{"formula": "ScNbCu", "sg": "P4/nmm, no. 129", "xc": "r2SCAN", "nearest-neighbour bond length d(Sc–Cu) [Å]": 2.69, "nearest-neighbour Nb–Nb distance [Å]": 2.71}
{"formula": "Na3SnAs3", "sg": "Cm, no. 8", "xc": "r2SCAN+rVV10", "nearest-neighbour As–As distance [Å]": 2.51, "nearest-neighbour bond length d(Sn–As) [Å]": 2.63, "nearest-neighbour bond length d(Na–As) [Å]": 2.94}
{"formula": "BaRh3Ga2", "sg": "P6/mmm, no. 191", "xc": "r2SCAN", "nearest-neighbour bond length d(Rh–Ga) [Å]": 2.52, "nearest-neighbour bond length d(Ba–Ga) [Å]": 3.36}
{"formula": "ordered LaIn0.5Ga0.5", "sg": "P4/mmm, no. 123", "xc": "r2SCAN", "nearest-neighbour bond length d(La–Ga) [Å]": 3.28, "nearest-neighbour bond length d(La–In) [Å]": 3.41}
{"formula": "Hf3Ta3N", "sg": "Fd-3m, no. 227", "xc": "r2SCAN", "nearest-neighbour bond length d(Hf–N) [Å]": 2.33, "nearest-neighbour Ta–Ta distance [Å]": 2.72}
{"formula": "Ba2LaAl2P4", "sg": "C2/m, no. 12", "xc": "r2SCAN+rVV10", "nearest-neighbour bond length d(Al–P) [Å]": 2.34, "nearest-neighbour bond length d(La–P) [Å]": 2.96, "nearest-neighbour bond length d(Ba–P) [Å]": 3.26}
{"formula": "Cu3Sn4O12", "sg": "Im-3, no. 204", "xc": "r2SCAN", "nearest-neighbour bond length d(Cu–O) [Å]": 1.87, "nearest-neighbour bond length d(Sn–O) [Å]": 2.06}
{"formula": "Ni5SnS", "sg": "P4/mmm", "xc": "r2SCAN", "nearest-neighbour bond length d(Ni–S) [Å]": 2.24, "nearest-neighbour bond length d(Ni–Sn) [Å]": 2.60}
{"formula": "MoBe22", "sg": "Fd-3m, no. 227", "xc": "r2SCAN", "nearest-neighbour Be–Be distance [Å]": 2.05, "nearest-neighbour bond length d(Mo–Be) [Å]": 2.50}
{"formula": "ThAgSn", "sg": "P63/mmc, no. 194", "xc": "r2SCAN", "nearest-neighbour bond length d(Ag–Sn) [Å]": 2.76, "nearest-neighbour bond length d(Th–Sn) [Å]": 3.37}
{"formula": "CsBaNbO4", "sg": "P21/m, no. 11", "xc": "r2SCAN+rVV10", "nearest-neighbour bond length d(Nb–O) [Å]": 1.84, "nearest-neighbour bond length d(Ba–O) [Å]": 2.61, "nearest-neighbour bond length d(Cs–O) [Å]": 3.00}
{"formula": "Cu3Ga", "sg": "Imm2, no. 44", "xc": "r2SCAN", "nearest-neighbour Cu–Cu distance [Å]": 2.54, "nearest-neighbour bond length d(Cu–Ga) [Å]": 2.54}
{"formula": "L21 Ru2HfSn", "xc": "r2SCAN", "nearest-neighbour bond length d(Ru–Hf) [Å]": 2.77, "nearest-neighbour bond length d(Ru–Sn) [Å]": 2.77}
{"formula": "lanthanum trifluoride (LaF3)", "sg": "P63/mmc, no. 194", "xc": "r2SCAN", "nearest-neighbour bond length d(La–F) [Å]": 2.40}
{"formula": "CuSeF", "sg": "P2/m, no. 10", "xc": "r2SCAN", "nearest-neighbour bond length d(Cu–F) [Å]": 2.01, "nearest-neighbour Se–Se distance [Å]": 2.28}
{"formula": "Mg3Ag2Al7", "sg": "R-3m, no. 166", "xc": "r2SCAN", "nearest-neighbour Al–Al distance [Å]": 2.65, "nearest-neighbour bond length d(Ag–Al) [Å]": 2.68, "nearest-neighbour bond length d(Mg–Al) [Å]": 3.10, "nearest-neighbour bond length d(Mg–Ag) [Å]": 3.13}
{"formula": "Zr4Ni3Pt", "sg": "Pmm2, no. 25", "xc": "r2SCAN", "nearest-neighbour Ni–Ni distance [Å]": 2.64, "nearest-neighbour bond length d(Zr–Ni) [Å]": 2.70, "nearest-neighbour bond length d(Zr–Pt) [Å]": 2.72}
{"formula": "Gd3S4", "sg": "I-43d", "xc": "r2SCAN", "nearest-neighbour bond length d(Gd–S) [Å]": 2.81}
{"formula": "BaScBi3", "sg": "Pbcm, no. 57", "xc": "r2SCAN+rVV10", "nearest-neighbour bond length d(Sc–Bi) [Å]": 3.01, "nearest-neighbour Bi–Bi distance [Å]": 3.14, "nearest-neighbour bond length d(Ba–Bi) [Å]": 3.50}
{"formula": "Tl5Ce2F12", "sg": "C2/m, no. 12", "xc": "r2SCAN+U", "nearest-neighbour bond length d(Ce–F) [Å]": 2.26, "nearest-neighbour bond length d(Tl–F) [Å]": 2.60}
{"formula": "Ti2Ni2Zn", "sg": "Immm, no. 71", "xc": "r2SCAN", "nearest-neighbour Ni–Ni distance [Å]": 2.28, "nearest-neighbour bond length d(Ni–Zn) [Å]": 2.40, "nearest-neighbour bond length d(Ti–Ni) [Å]": 2.46}
{"formula": "FrK5Cl6", "sg": "C2/m, no. 12", "xc": "r2SCAN+rVV10", "nearest-neighbour bond length d(K–Cl) [Å]": 3.01, "nearest-neighbour bond length d(Fr–Cl) [Å]": 3.39}
{"formula": "Zr2PdGa3", "sg": "Cm, no. 8", "xc": "r2SCAN", "nearest-neighbour bond length d(Pd–Ga) [Å]": 2.47, "nearest-neighbour Ga–Ga distance [Å]": 2.52, "nearest-neighbour bond length d(Zr–Ga) [Å]": 2.91, "nearest-neighbour bond length d(Zr–Pd) [Å]": 2.91}
{"formula": "Sc2MgPd3", "sg": "P4/mmm, no. 123", "xc": "r2SCAN", "nearest-neighbour bond length d(Mg–Pd) [Å]": 2.80, "nearest-neighbour bond length d(Sc–Pd) [Å]": 2.81}
{"formula": "TiCoPdSn", "sg": "I-4m2, no. 119", "xc": "r2SCAN", "nearest-neighbour bond length d(Co–Sn) [Å]": 2.73, "nearest-neighbour bond length d(Ti–Co) [Å]": 2.73, "nearest-neighbour bond length d(Ti–Pd) [Å]": 2.73}
{"formula": "LaIr3Si2", "sg": "P6/mmm", "xc": "r2SCAN", "nearest-neighbour bond length d(Ir–Si) [Å]": 2.45, "nearest-neighbour bond length d(La–Si) [Å]": 3.25}
{"formula": "Ca2MnAlS5", "sg": "Cmc21, no. 36", "xc": "r2SCAN", "nearest-neighbour bond length d(Al–S) [Å]": 2.21, "nearest-neighbour bond length d(Mn–S) [Å]": 2.43, "nearest-neighbour bond length d(Ca–S) [Å]": 2.74}
{"formula": "UAl2Si", "sg": "P4/mmm, no. 123", "xc": "r2SCAN", "nearest-neighbour Al–Al distance [Å]": 2.91, "nearest-neighbour bond length d(U–Si) [Å]": 2.91}
{"formula": "LaPdZnGe2", "sg": "I-4m2, no. 119", "xc": "r2SCAN", "nearest-neighbour Ge–Ge distance [Å]": 2.52, "nearest-neighbour bond length d(Pd–Ge) [Å]": 2.55, "nearest-neighbour bond length d(Zn–Ge) [Å]": 2.55, "nearest-neighbour bond length d(La–Ge) [Å]": 3.27}
{"formula": "lutetium(III) bromide (LuBr3)", "sg": "C2/m, no. 12", "xc": "r2SCAN+rVV10", "nearest-neighbour bond length d(Lu–Br) [Å]": 2.74}
{"formula": "Ti3Ni2Pd2As4", "sg": "Pm, no. 6", "xc": "r2SCAN", "nearest-neighbour bond length d(Ni–As) [Å]": 2.31, "nearest-neighbour bond length d(Pd–As) [Å]": 2.45, "nearest-neighbour bond length d(Ti–As) [Å]": 2.55}
{"formula": "ordered In0.25Al0.75Te", "sg": "P63mc, no. 186", "xc": "r2SCAN+rVV10", "nearest-neighbour Al–Al distance [Å]": 2.56, "nearest-neighbour bond length d(In–Al) [Å]": 2.65, "nearest-neighbour bond length d(Al–Te) [Å]": 2.69, "nearest-neighbour bond length d(In–Te) [Å]": 2.81}